Calculated properties

r²SCAN run on GeSi3 (P2/m) finished: shear sound speed (polycrystalline) = 4.591 km/s, Debye temperature (elastic) = 550.0 K
GGA-PBEsol run on orthorhombic Cd₂HgZnS₄ (Pmm2) finished: shear sound speed (polycrystalline) = 1.916 km/s, Debye temperature (elastic) = 224.7 K
r²SCAN run on tetragonal LaBiV₂O₈ (I4̄m2) finished: shear sound speed (polycrystalline) = 2.547 km/s, Debye temperature (elastic) = 348.1 K
GGA-PBEsol run on monoclinic Pb₂CdSeSTe (Cm) finished: shear sound speed (polycrystalline) = 1.664 km/s, Debye temperature (elastic) = 185.4 K
PET-OMAD-S (machine-learned potential) run on Li2Al2TeSe3 (C2) finished: shear sound speed (polycrystalline) = 2.054 km/s, Debye temperature (elastic) = 235.7 K
HISS run on TaW2Mo (Immm) finished: shear sound speed (polycrystalline) = 2.820 km/s, Debye temperature (elastic) = 372.1 K
GGA-PBEsol run on K2LaBiTe4 (P2/m) finished: shear sound speed (polycrystalline) = 1.682 km/s, Debye temperature (elastic) = 167.3 K
MACE-MPA-0 (machine-learned potential) run on Ba2SnPbO6 (R3) finished: shear sound speed (polycrystalline) = 2.136 km/s, Debye temperature (elastic) = 274.3 K
GGA-PBEsol run on AgAuSe2 (C2/m) finished: shear sound speed (polycrystalline) = 1.165 km/s, Debye temperature (elastic) = 140.1 K
r²SCAN run on orthorhombic SiGeO₄ (C222₁) finished: shear sound speed (polycrystalline) = 3.096 km/s, Debye temperature (elastic) = 409.5 K
PET-OMat-S (machine-learned potential) run on orthorhombic K₄Na₂Li₂Te₃Se (Fmm2) finished: shear sound speed (polycrystalline) = 1.863 km/s, Debye temperature (elastic) = 194.3 K
GGA-PBEsol run on orthorhombic Ag₂ZnSiSe₃S (Pmn2₁) finished: shear sound speed (polycrystalline) = 1.897 km/s, Debye temperature (elastic) = 224.9 K
PET-OMAD-S (machine-learned potential) run on Ir6Cu3MgZn2 (Cmm2) finished: shear sound speed (polycrystalline) = 2.686 km/s, Debye temperature (elastic) = 372.0 K
SevenNet-0 (machine-learned potential) run on cubic VCr₇ (Pm3̄) finished: shear sound speed (polycrystalline) = 2.892 km/s, Debye temperature (elastic) = 424.6 K
PET-OMat-S (machine-learned potential) run on Nb2V3Cr (Cmmm) finished: shear sound speed (polycrystalline) = 1.448 km/s, Debye temperature (elastic) = 200.1 K
HSE06 run on orthorhombic YRhPtPd (Pmmm) finished: shear sound speed (polycrystalline) = 2.355 km/s, Debye temperature (elastic) = 306.7 K
GGA-PBEsol run on La4Te2Se2HF3 (Cm) finished: shear sound speed (polycrystalline) = 2.582 km/s, Debye temperature (elastic) = 306.7 K
PET-MAD-S 1.6 (machine-learned potential) run on tetragonal Ca₃MgRh₄N₄ (I4̄2m) finished: shear sound speed (polycrystalline) = 3.153 km/s, Debye temperature (elastic) = 425.4 K
GGA-PBEsol run on orthorhombic SrZn₂O₃ (Immm) finished: shear sound speed (polycrystalline) = 3.085 km/s, Debye temperature (elastic) = 446.3 K
GGA-PBEsol run on monoclinic Sr₄AsSbBr₂ (P2/m) finished: shear sound speed (polycrystalline) = 1.933 km/s, Debye temperature (elastic) = 197.9 K
PET-OMAD-S+D3(BJ) (machine-learned potential) run on tetragonal Cs₄Na₃LiSe₄ (I4̄2m) finished: shear sound speed (polycrystalline) = 1.675 km/s, Debye temperature (elastic) = 180.1 K
r²SCAN run on tetragonal InAl₄P₅ (I4̄) finished: shear sound speed (polycrystalline) = 4.059 km/s, Debye temperature (elastic) = 484.2 K
PET-MAD-S 1.6 (machine-learned potential) run on orthorhombic Mg₃ZrTi₂Pd₆ (Immm) finished: shear sound speed (polycrystalline) = 1.978 km/s, Debye temperature (elastic) = 262.4 K
GGA-PBEsol run on Cs2P2S5O (Imm2) finished: shear sound speed (polycrystalline) = 1.333 km/s, Debye temperature (elastic) = 142.9 K
MACE-MPA-0 (machine-learned potential) run on Cu4Sn2S2Te3Se (P1) finished: shear sound speed (polycrystalline) = 1.608 km/s, Debye temperature (elastic) = 183.2 K
r²SCAN run on orthorhombic BaSe₃ (Cmcm) finished: shear sound speed (polycrystalline) = 1.372 km/s, Debye temperature (elastic) = 140.7 K
optB88-vdW run on orthorhombic MgRuGa (Pmmm) finished: shear sound speed (polycrystalline) = 2.910 km/s, Debye temperature (elastic) = 366.6 K
PET-MAD-S 1.6 (machine-learned potential) run on monoclinic Be₂SnGeP₂As₂ (C2) finished: shear sound speed (polycrystalline) = 3.367 km/s, Debye temperature (elastic) = 409.4 K
PET-OMat-S (machine-learned potential) run on triclinic Cs₂Sn₂Te₅S (P1) finished: shear sound speed (polycrystalline) = 1.019 km/s, Debye temperature (elastic) = 95.70 K
r²SCAN run on orthorhombic W₂IrRh (Cmmm) finished: shear sound speed (polycrystalline) = 3.156 km/s, Debye temperature (elastic) = 425.5 K
MACE-MPA-0 (machine-learned potential) run on Ag3Au2Sn (C2) finished: shear sound speed (polycrystalline) = 1.216 km/s, Debye temperature (elastic) = 153.7 K
HSE06 run on rhombohedral SrAu₂Ga (R3̄m) finished: shear sound speed (polycrystalline) = 1.584 km/s, Debye temperature (elastic) = 182.7 K